Simulation summary

PBEsol run on Co in place of Si at the (011) twin boundary in C54-phase TiSi₂, 0.88 solute atoms nm⁻², cell setting with a shortest and c longest (remark: not checked against measurements) finished: ΔE_seg, most stable site, referenced to the like site in bulk TiSi₂ (negative for binding) = -0.62 eV